DFT results

When SrAg2Zn (Pnma) is calculated with r2SCAN meta-GGA, the energy width ΔE of the hyperbolic window is 0.00 eV and the mean interband ε″ (800–2500 nm) is 36.
We ran r2SCAN+rVV10 on Pd1 Te2 (C2/m) and found that its number of electrons in occupied 4d states per Pd atom is 9.2, its normalized first moment of the occupied Pd 4d projected density of states about E_F is -3.75 eV, its number of electrons in occupied 5s states per Te atom is 1.9, its normalized first moment of the occupied Te 5s projected density of states about E_F is -11.87 eV, its number of electrons in occupied 5p states per Te atom is 4.1 and its normalized first moment of the occupied Te 5p projected density of states about E_F is -3.70 eV.
We ran r2SCAN meta-GGA on CaScSe2 (R-3m) and found that its interband contribution to ε_2 at 3 eV is 0.68 and its interband contribution to ε_2 at 5 eV is 6.8.
We ran r2SCAN+rVV10 on Br2 I4 Pb3 (R-3m) and found that its electron effective mass m* is 0.46 mₑ.
We ran HSE06 hybrid DFT on NaNi2(SeO4)2(OH)·H2O (Cm) and found that its calculated bandgap energy is 4.69 eV.
When F8 Sn2 W1 (C2/m) is calculated with r2SCAN+U+rVV10, the absolute local spin moment on W including SOC is 0.91 μ_B and the net μ_spin (SOC) is 1.95 μB per formula unit.
We ran r2SCAN meta-GGA on Co2 Ni8 Pt1 (C2/m) and found that its magnetization is 0.95 T and its P(E_F) is -73 %.
When Ba2ZrS4 (P21/m) is calculated with r2SCAN+rVV10, the mean Bader charge on barium atoms is 1.51 e, the mean Bader charge on zirconium atoms is 2.01 e and the mean Bader charge on sulfur atoms is -1.26 e.
We ran r2SCAN+U on Cr1 O6 V2 (Pc) and found that its bulk elastic modulus is 173 GPa.
When In1 Ir1 O4 (P2_1/c) is calculated with r2SCAN meta-GGA, the In-site V_zz is 20.0 ×10²¹ V/m², the In quadrupolar asymmetry parameter η_Q is 0.30, the absolute value of eQV_zz/h at the indium nucleus is 373 MHz and the highest In NQR frequency is 61.7 MHz.
We ran r2SCAN meta-GGA on Ag2 Ga3 Sc3 (Cmcm) and found that its unscreened Drude ħω_p is 3.10 eV, its minimum unscreened plasma energy over polarizations is 3.02 eV, its energy of the lowest plasmon mode is 13.12 eV, its −Re(ε)/Im(ε) at a wavelength of 633 nm is 0.15, its solar absorptance of an opaque sample is 44 % and its visible light transmittance of a 10 nm film is 32 %.
We ran r2SCAN meta-GGA on Rh1 Ru3 (Pmm2) and found that its Fermi-level DOS projected onto Ru 4d orbitals (per eV per Ru atom) is 0.86 and its Fermi-level DOS projected onto Rh 4d orbitals (per eV per Rh atom) is 0.67.
When Li2 Mg1 Pb1 (Fm-3m) is calculated with r2SCAN meta-GGA, the Fermi-level DOS projected onto Pb 6s orbitals (per eV per Pb atom) is 0.022 and the Fermi-level DOS projected onto Pb 6p orbitals (per eV per Pb atom) is 0.55.
We ran r2SCAN meta-GGA on In2 O18 Se6 Sr3 (R-3c) and found that its mean atomic volume is 16.2 Å^3/atom.
When Co1 Ni4 Zr1 (F-43m) is calculated with r2SCAN meta-GGA, the CIELAB lightness L* is 82, the CIE a* is 3, the CIE b* is 9 and the C* (CIELAB color) is 9.
We ran r2SCAN+rVV10 on Se1 Te1 Y1 (Immm) and found that its real part of the dielectric function at 633 nm is 4.7 and its optical dielectric constant (imaginary part, 633 nm) is 1.3.